Within MACE-MPA-0 (machine-learned potential), ordered Ge₀.₅Si₀.₅O₂ (space group Cmmm) (-1.2% uniaxial strain along [001]) is found to have an elastic strain energy of 1.964 meV atom⁻¹ and an axial stress under uniaxial loading (tensile positive) of -5.963 GPa. Within PET-OMat-S (machine-learned potential), HInO₂ (space group Pmn2₁) (+3% uniaxial strain along [001]) is found to have an elastic strain energy of 4.232 meV atom⁻¹ and an axial stress under uniaxial loading (tensile positive) of 4.323 GPa. Within PET-OMAD-S+D3(BJ) (machine-learned potential), α-quartz SiO2 (space group P3221) (+2% biaxial strain in the (0001) plane, other dimensions held) is found to have an elastic strain energy of 2.533 meV atom⁻¹ and a mean in-plane normal stress in the tension-positive convention of 1.608 GPa. orthorhombic GeTe (+1% biaxial strain in the (001) plane) was studied in r2SCAN+rVV10, where its elastic strain energy equals 0.991 meV atom⁻¹ and its mean in-plane normal stress in the tension-positive convention equals 0.645 GPa. Within MACE-MPA-0 (machine-learned potential), Si3GeSn2 (space group Cm) (-0.75% uniaxial strain along [001]) is found to have an elastic strain energy of 0.326 meV atom⁻¹ and an axial stress under uniaxial loading (tensile positive) of -0.547 GPa. Within PET-OMat-S (machine-learned potential), ordered ZnS₀.₅Te₀.₅ (space group P3m1) (-2.25% biaxial strain in the (11-20) plane) is found to have an elastic strain energy of 7.161 meV atom⁻¹ and a mean in-plane normal stress in the tension-positive convention of -2.091 GPa. Within MACE-MPA-0 (machine-learned potential), SrGa₂Se₄ (space group Cccm) (-1.2% biaxial strain in the (010) plane) is found to have an elastic strain energy of 2.008 meV atom⁻¹ and a mean in-plane normal stress in the tension-positive convention of -0.995 GPa. ordered Ge₀.₂Si₀.₈ (space group R3̄m) (+3.6% shear strain between [11-20] and [1-100]) was studied in PET-OMat-S (machine-learned potential), where its elastic strain energy equals 5.250 meV atom⁻¹ and its τ equals 2.200 GPa.